Calculated properties

Within RPBE, NiFe(001) (Cccm) (8.7 Å film) is found to have a work function Φ of 3.61 eV. Within optB88-vdW, CrB-type calcium monosilicide(001) (7.8 Å film) is found to have a mean density of states in a window of roughly ±0.2 eV centred on E_F of 0.505 states/eV per atom. Within DFT-PBEsol, Hf2TaC3(001) (I4/mmm) (20.4 Å film) is found to have a mean density of states in a window of roughly ±0.2 eV centred on E_F of 0.205 states/eV per atom. Within DFT (LDA), platinum digermanide(010) (Pnnm) (9.3 Å film) is found to have a work function Φ of 4.93 eV. Within DFT-PBEsol, Hf2ZrCN2 (Imm2) is found to have a mean density of states in a window of roughly ±0.4 eV centred on E_F of 0.247 states/eV per atom. Within WC, GaAlO3(0001) (R-3) (4.5 Å film) (remark: doubtful: it includes the strain energy of another functional's geometry) is found to have a surface energy per unit area of 1.27 J/m². Within rev-vdW-DF2, the (010) surface of Sc4InN5 (Immm) (6.8 Å film) (remark: doubtful: it includes the strain energy of another functional's geometry) is found to have a surface energy per unit area of 1.36 J/m². A two-dimensional crystal of B2CSe was studied in DFT-PBEsol (remark: doubtful), where its E_vac − E_CBM equals 2.50 eV. Within DFT-PBEsol, LaCu2Ge2 (I4/mmm) (remark: doubtful: it includes the strain energy of another functional's geometry) is found to have an enthalpy of formation of -0.59 eV/atom. Lu2CoAl8 (Cmmm) was studied in DFT-PBE, where its mean density of states in a window of roughly ±0.4 eV centred on E_F equals 0.305 states/eV per atom. Within GW (G0W0 from PBE), HfS2 (C2/m) is found to have a computed band gap of 1.65 eV. Experiment gives HfS2 (C6) a band gap of 1.96 eV (indirect). Within HSE06@PBE, orthorhombic tridymite (silica) (C2221) is found to have a computed band gap of 7.26 eV. Experimentally, SiO2 (quartz, P3121) has a band gap of 9.0 eV (approximate). Within DFT-PBE, calcium digermanide (P-3m1) is found to have an a of 4.108 Å and a length of lattice vector c of 4.881 Å. Within DFT-PBEsol, substitutional antimony on the molybdenum site (Sb_{Mo}) in a sheet of TaMoS4 (16.7% Sb) is found to have a mean density of states in a window of roughly ±0.4 eV centred on E_F of 0.321 states/eV per atom. A neutral hydrogen interstitial (H_{i}) in iron mononitride (I-4m2) (under +2.4% of biaxial strain in the (001) plane, 32-atom cell) was studied in DFT-PBEsol, where its mean density of states in a window of roughly ±0.4 eV centred on E_F equals 0.501 states/eV per atom, its spin polarisation near the Fermi level equals -4.40 %, its net spin magnetisation per cell equals 2.154 μ_B and its maximum atom-resolved spin moment equals 1.742 μ_B. A neutral sulfur antisite on the tellurium site (S_{Te}) (site 1 of 3) in a sheet of BiSb3S3Te3 (20-atom cell) was studied in WC (remark: doubtful), where its IP equals 5.69 eV.